compound & system & functional & remark & log₁₀ of the uptake selectivity ratio, oxidized Cu over SiO2, at 250 °C \\
\hline
(100) face of Cu2O with 5.6 bridging OH groups per square nanometer, as a model of natively oxidized copper, against amorphous SiO2 with 4.1 OH groups per square nanometer & initial uptake of MoCl5 after the inhibitor acetic acid (100 Pa; a layer with a one-molecule gap in each cell wherever it stays), precursor pressure at the surface 10 Pa & transition-state theory on HSE06-D3(BJ)//r²SCAN+rVV10 (no better than guessing on published processes) & r2SCAN+rVV10 missed its lab check on sticking probabilities; first steps on ideal surfaces, not a film's selectivity; one patch of a glass that a learned potential made; the slab has a lower form; this approach missed its lab check on selectivity; uptake on oxidised Cu may be too high & 5.5 \\